DFT results

With r2SCAN with a full core hole, we obtain for an O atom (neighbours Zn at 1.89 Å (which has 5 O), Zn at 1.94 Å (4 O), Zn at 1.99 Å (5 O), Zn at 2.10 Å (5 O)) in a-InGaZnO4 cooled at a rate of 3 × 10¹² K/s (quenched structure 5, no defects, broadening of 1 eV, energy axis shifted so the ZnO peak matches experiment) (remark: such values missed their lab check; a learned potential made the glass) a rising-edge energy at 0.25 Mb in the O K-edge absorption spectrum of 532.25 eV, an O K-edge XAS centroid (528–548 eV) of 538.81 eV, a photon energy of the 1st of 2 absorption maxima at the oxygen K edge of 534.9 eV and an energy of the 2nd of 2 maxima in the oxygen K-edge X-ray absorption spectrum of 541.2 eV.